DFT results

With r2SCAN+rVV10, we obtain for the reaction F* + MoO2Cl2 → MoO2FCl2* (bound by one of its O in the place of that F) on amorphous HfO2 slab terminated by 6.7 F per nm² (1.19 nm² cell) (remark: one patch of a glass that a learned potential made; the slab has a lower form) a Mo-F distance at the transition state (a bond that the reaction forms) of 1.98 Å, a O-Hf distance at the transition state (a bond that the reaction forms) of 2.09 Å, a F-Hf distance at the transition state (a bond that the reaction breaks) of 2.55 Å and a lower bound on the transition state's imaginary frequency of 88 cm-1.